Simulation summary

[transition-state theory on rev-vdW-DF2//r2SCAN+rVV10] bare TiN(100), reaction C8H17S* → C8H16 + SH* at a full inhibitor layer of 1-octanethiol (bound by OctSH → C8H17S* + ½ H2; 5.6 per nm²), 1.78 nm² cell (remark: r2SCAN+rVV10 missed its lab check on layers' densities and losses; with estimated vibrations): log10 of the rate constant of the forward reaction in s⁻¹ (250 °C) = -13.8